Computed values

AgZn<sub>2</sub>Ga [R3m, no. 160] by r²SCAN (remark: elastically unstable) -> C<sub>11</sub> 93.9 GPa, C<sub>12</sub> 84.6 GPa, C<sub>13</sub> 64.0 GPa, C<sub>33</sub> 169 GPa, C<sub>44</sub> 23.8 GPa, C<sub>14</sub> 16.3 GPa